Computed values

When the reaction Co(CO)4* → Co(CO)3* + CO* on Co/Si-terminated CoSi(100) precovered with 12.8 H per nm² (1.17 nm² cell) is calculated with harmonic transition-state theory on r2SCAN+rVV10//rev-vdW-DF2 (remark: the same calculation in rev-vdW-DF2 missed its lab check on clean surfaces' barriers; the layer rearranges into a higher form than its reference, and a lower one may exist; it may split as it lands; the slab's lower magnetic state isn't used; may be too fast, as any rise to the separated fragments isn't counted; further bonds break past the saddle), the log10(k_f/s⁻¹) at 200 °C is 9.5, the log10(k_f/s⁻¹) at 300 °C is 10.2 and the log10(k_f/s⁻¹) at 400 °C is 10.8.
When Al(C2H5)F* dissociation into AlF* and C2H5* on the Al/Ru-terminated RuAl(110) surface is calculated with harmonic transition-state theory on optB88-vdW//rev-vdW-DF2 (remark: the same calculation in rev-vdW-DF2 missed its lab check on barriers), the log10(k_f/s⁻¹) at 200 °C is 10.6, the log10(k_f/s⁻¹) at 300 °C is 10.9, the log10(k_f/s⁻¹) at 400 °C is 11.1 and the log10 of the reverse rate constant in s⁻¹ at 300 °C, per site at unit coverages is 9.1.
When H transfer to the surface (SiH2I2* → SiHI2* + H*) on the Si-terminated C54-TiSi2(111) slab with a preadsorbed Si adlayer of 8.8 atoms nm⁻² (1.36 nm² cell) is calculated with harmonic transition-state theory on r2SCAN+rVV10//rev-vdW-DF2 (remark: the same calculation in rev-vdW-DF2 missed its lab check on clean surfaces' barriers), the log10(k_f/s⁻¹) at 200 °C is 4.2, the log10(k_f/s⁻¹) at 300 °C is 5.7, the log10(k_f/s⁻¹) at 400 °C is 6.8, the log10 of the reverse rate constant in s⁻¹ at 300 °C, per site at unit coverages is -1.0 and the log10 of the reactive sticking probability at 300 °C is -6.8.
When the reaction SiHCl3* → SiHCl2* + Cl* on Si-terminated TaSi2(10-12) precovered with 7.9 Cl per nm² (1.53 nm² cell) is calculated with harmonic transition-state theory on rev-vdW-DF2 (remark: this method missed its lab check on clean surfaces' barriers; the surface itself rearranges; the layer rearranges into a lower form than its reference; the layer has a lower arrangement that the search missed; counts from the reactant's rearranged layer; the top may be too high, as its layer is in a higher form than the reactant's; may include a further rebuilding of the surface; may be too fast, as any rise to the separated fragments isn't counted), the log10(k_f/s⁻¹) at 200 °C is -7.1, the log10(k_f/s⁻¹) at 300 °C is -3.9 and the log10(k_f/s⁻¹) at 400 °C is -1.6.
When the reaction MoO2I2* → MoOI2* + O* on Mo(321) precovered with 5.4 Al per nm² (1.11 nm² cell) is calculated with harmonic transition-state theory on RPBE//rev-vdW-DF2 (remark: it may split as it lands; may be too fast, as any rise to the separated fragments isn't counted), the log10(k_f/s⁻¹) at 200 °C is 9.8, the log10(k_f/s⁻¹) at 300 °C is 10.4 and the log10(k_f/s⁻¹) at 400 °C is 10.8.
When cleavage of hydrogen from surface-bound CHOH, with COH and H both staying adsorbed, on Ni2Al3(10-11) terminated by aluminum is calculated with harmonic transition-state theory on RPBE//rev-vdW-DF2, the log10(k_f/s⁻¹) at 200 °C is -0.2, the log10(k_f/s⁻¹) at 300 °C is 2.3, the log10(k_f/s⁻¹) at 400 °C is 4.0 and the log10 of the reverse rate constant in s⁻¹ at 300 °C, per site at unit coverages is 0.7.
When H transfer from adsorbed cyclo[CH2CH2CH2CHCH2CH2CHCH] to the Ir(100) surface to form adsorbed cod (cod: 1,5-cyclooctadiene) is calculated with harmonic transition-state theory on optB88-vdW//rev-vdW-DF2 (remark: the same calculation in rev-vdW-DF2 missed its lab check on barriers), the log10(k_f/s⁻¹) at 200 °C is 8.7, the log10(k_f/s⁻¹) at 300 °C is 9.5, the log10(k_f/s⁻¹) at 400 °C is 10.1 and the log10 of the reverse rate constant in s⁻¹ at 300 °C, per site at unit coverages is 4.0.
When the elementary step HCOOH* ⟶ HCOO* + H* on a Ru(0001) surface precovered with 1,5-cyclooctadiene at 1.3 nm⁻² (1.59 nm² cell, cod: 1,5-cyclooctadiene) is calculated with harmonic transition-state theory on r2SCAN+rVV10//rev-vdW-DF2 (remark: the same calculation in rev-vdW-DF2 missed its lab check on clean surfaces' barriers), the log10(k_f/s⁻¹) at 200 °C is 12.5, the log10(k_f/s⁻¹) at 300 °C is 12.6, the log10(k_f/s⁻¹) at 400 °C is 12.7 and the log10 of the reverse rate constant in s⁻¹ at 300 °C, per site at unit coverages is 0.8.
When the reaction Rh(Cp)* + H* → Rh* + CpH* on Rh(100) is calculated with harmonic transition-state theory on RPBE//rev-vdW-DF2 (remark: only an estimate, as no saddle converged), the log10(k_f/s⁻¹) at 200 °C, per site at unit coverages is -10.0, the log10(k_f/s⁻¹) at 300 °C, per site at unit coverages is -6.1, the log10(k_f/s⁻¹) at 400 °C, per site at unit coverages is -3.4 and the log10 of the reverse rate constant in s⁻¹ at 300 °C, per site at unit coverages is 2.3.
We ran harmonic transition-state theory on rev-vdW-DF2 on SiClI2* dissociation into SiI2* + Cl* on ScSi(010) (Sc/Si termination, c < a < b setting) (remark: this method missed its lab check on barriers; a reactant or product has no intact minimum; further bonds break past the saddle) and found that its log10(k_f/s⁻¹) at 200 °C is 7.3, its log10(k_f/s⁻¹) at 300 °C is 8.2 and its log10(k_f/s⁻¹) at 400 °C is 8.8.
When chlorine transfer to the surface (SiCl4* → SiCl3* + Cl*) on Si-terminated Mo3Si(110) with an initial Si adatom density of 5.9 nm⁻² (1.35 nm² cell) is calculated with harmonic transition-state theory on rev-vdW-DF2 (remark: this method missed its lab check on clean surfaces' barriers), the log10(k_f/s⁻¹) at 200 °C is 0.6, the log10(k_f/s⁻¹) at 300 °C is 2.6, the log10(k_f/s⁻¹) at 400 °C is 4.1, the log10 of the reverse rate constant in s⁻¹ at 300 °C, per site at unit coverages is 2.2 and the log10 of the reactive sticking probability at 300 °C is -9.8.
When H2O(a) + Br(a) → HBr(a) + OH(a) on Mo5Si3(110) (Si-terminated) is calculated with harmonic transition-state theory on RPBE//rev-vdW-DF2 (remark: the path's real top is probably higher; only an estimate, as no saddle converged), the log10(k_f/s⁻¹) at 200 °C, per site at unit coverages is 5.4, the log10(k_f/s⁻¹) at 300 °C, per site at unit coverages is 6.7, the log10(k_f/s⁻¹) at 400 °C, per site at unit coverages is 7.7 and the log10 of the reverse rate constant in s⁻¹ at 300 °C, per site at unit coverages is 13.0.
When the CH2C(CH)NH2* → CH2C(CH)NH* + H* step on the (101) face of Al/Cu-terminated θ-CuAl2 is calculated with harmonic transition-state theory on r2SCAN+rVV10//rev-vdW-DF2 (remark: the same calculation in rev-vdW-DF2 missed its lab check on barriers; the surface itself rearranges), the log10(k_f/s⁻¹) at 200 °C is 1.3, the log10(k_f/s⁻¹) at 300 °C is 3.3 and the log10(k_f/s⁻¹) at 400 °C is 4.6.
When the reaction SiCl3N(CH3)2* → N(CH3)2* + SiCl3* on Mo/Si-terminated tetragonal MoSi2(110) is calculated with harmonic transition-state theory on RPBE//rev-vdW-DF2 (remark: only an estimate, as no saddle converged; the reactant is unbound in this method, so this means little), the log10(k_f/s⁻¹) at 200 °C is 6.1, the log10(k_f/s⁻¹) at 300 °C is 7.5 and the log10(k_f/s⁻¹) at 400 °C is 8.4.
When cleavage of hydrogen from surface-bound HCN, with CN and H both staying adsorbed, on NiAl(100) terminated by aluminum is calculated with harmonic transition-state theory on RPBE//rev-vdW-DF2, the log10(k_f/s⁻¹) at 200 °C is 2.5, the log10(k_f/s⁻¹) at 300 °C is 4.5, the log10(k_f/s⁻¹) at 400 °C is 5.9, the log10 of the reverse rate constant in s⁻¹ at 300 °C, per site at unit coverages is 5.8 and the log10 of the reactive sticking probability at 300 °C is 0.0.
When the reaction Al(N(CH3)2)2* → Al(N(CH3)2)* + N(CH3)2* on Al/Rh-terminated RhAl(110) precovered with 11.9 Al per nm² (1.01 nm² cell) is calculated with harmonic transition-state theory on optB88-vdW//rev-vdW-DF2 (remark: the same calculation in rev-vdW-DF2 missed its lab check on clean surfaces' barriers), the log10(k_f/s⁻¹) at 200 °C is 3.8, the log10(k_f/s⁻¹) at 300 °C is 5.3, the log10(k_f/s⁻¹) at 400 °C is 6.4 and the log10 of the reverse rate constant in s⁻¹ at 300 °C, per site at unit coverages is 4.5.
When the reaction HCHO* → CH2* + O* on Hf/N-terminated HfN(100) is calculated with harmonic transition-state theory on optB88-vdW//rev-vdW-DF2 (remark: the same calculation in rev-vdW-DF2 missed its lab check on barriers), the log10(k_f/s⁻¹) at 200 °C is 4.1, the log10(k_f/s⁻¹) at 300 °C is 5.7, the log10(k_f/s⁻¹) at 400 °C is 6.9, the log10 of the reverse rate constant in s⁻¹ at 300 °C, per site at unit coverages is 3.1 and the log10 of the reactive sticking probability at 300 °C is 0.0.
We ran harmonic transition-state theory on rev-vdW-DF2 on the loss of one H atom from adsorbed CH3C(CH3)NCCHN to the Co/Si-terminated CoSi2(110) surface, leaving CH3C(CH2)NCCHN* and H* (remark: this method missed its lab check on barriers) and found that its log10(k_f/s⁻¹) at 200 °C is 2.3, its log10(k_f/s⁻¹) at 300 °C is 4.0, its log10(k_f/s⁻¹) at 400 °C is 5.2 and its log10 of the reverse rate constant in s⁻¹ at 300 °C, per site at unit coverages is 6.9.
We ran harmonic transition-state theory on r2SCAN+rVV10//rev-vdW-DF2 on the surface reaction CH2C(O)CHCCH(ads) → CH2CCHCCH(ads) + O(ads) on IrAl(110) (Al/Ir termination, Al precoverage 11.7 nm⁻²) (1.02 nm² cell) (remark: the same calculation in rev-vdW-DF2 missed its lab check on clean surfaces' barriers; the surface itself rearranges) and found that its log10(k_f/s⁻¹) at 200 °C is -1.0, its log10(k_f/s⁻¹) at 300 °C is 1.7 and its log10(k_f/s⁻¹) at 400 °C is 3.6.
We ran harmonic transition-state theory on r2SCAN+rVV10//rev-vdW-DF2 on the reaction Si3H8* → SiH3SiH2* + SiH3* on Si/Ti-terminated Ti5Si3(0001) (remark: the same calculation in rev-vdW-DF2 missed its lab check on barriers; run without spin, with rev-vdW-DF2's change with spin added; the program warned about an electronic state; it probably has a faster way to split; no saddle, as the path falls straight to the products) and found that its log10(k_f/s⁻¹) at 200 °C is 12.0, its log10(k_f/s⁻¹) at 300 °C is 11.9, its log10(k_f/s⁻¹) at 400 °C is 11.9, its log10 of the reverse rate constant in s⁻¹ at 300 °C, per site at unit coverages is -6.1 and its log10 of the reactive sticking probability at 300 °C is 0.0.
We ran harmonic transition-state theory on RPBE//rev-vdW-DF2 on the reaction hfac* → CF2C(O)CHC(CF3)O* + F* on Al/Cu-terminated η2-CuAl(001) (axes b < c < a) (hfac: hexafluoroacetylacetonate) and found that its log10(k_f/s⁻¹) at 200 °C is 12.0, its log10(k_f/s⁻¹) at 300 °C is 12.1, its log10(k_f/s⁻¹) at 400 °C is 12.1 and its log10 of the reverse rate constant in s⁻¹ at 300 °C, per site at unit coverages is -6.6.
When the reaction Si2H6* + F* → SiH3SiH2* + HF* on Si-terminated PtSi(011) (axes b < a < c) precovered with 5.1 F per nm² (1.58 nm² cell) is calculated with harmonic transition-state theory on r2SCAN+rVV10//rev-vdW-DF2 (remark: the same calculation in rev-vdW-DF2 missed its lab check on clean surfaces' barriers; it may split as it lands; the surface itself rearranges; only an estimate, as no saddle converged), the log10(k_f/s⁻¹) at 200 °C, per site at unit coverages is -7.0, the log10(k_f/s⁻¹) at 300 °C, per site at unit coverages is -3.8 and the log10(k_f/s⁻¹) at 400 °C, per site at unit coverages is -1.5.
When the reaction Ni(iPr-dad)2* + O* → Ni(CH3CH(CH3)NCHCHNC(CH3)CH3)(iPr-dad)* + OH* on Ni(111) (iPr-dad: 1,4-diisopropyl-1,4-diazabutadiene) is calculated with harmonic transition-state theory on rev-vdW-DF2 (remark: this method missed its lab check on barriers), the log10(k_f/s⁻¹) at 200 °C, per site at unit coverages is 3.6, the log10(k_f/s⁻¹) at 300 °C, per site at unit coverages is 5.2 and the log10(k_f/s⁻¹) at 400 °C, per site at unit coverages is 6.3.
We ran harmonic transition-state theory on r2SCAN+rVV10//rev-vdW-DF2 on the reaction Si3H8* + Cl* → SiH3SiH2SiH2* + HCl* on Si-terminated NiSi2(111) precovered with 8.7 Cl per nm² (1.15 nm² cell) (remark: the same calculation in rev-vdW-DF2 missed its lab check on clean surfaces' barriers; the surface itself rearranges; the layer rearranges into a higher form than its reference, and a lower one may exist; the barrier may be too high, as the path starts above the reactants' lowest state; only an estimate, as no saddle converged) and found that its log10(k_f/s⁻¹) at 200 °C, per site at unit coverages is -15.2, its log10(k_f/s⁻¹) at 300 °C, per site at unit coverages is -10.5, its log10(k_f/s⁻¹) at 400 °C, per site at unit coverages is -7.2 and its log10 of the reverse rate constant in s⁻¹ at 300 °C, per site at unit coverages is -5.8.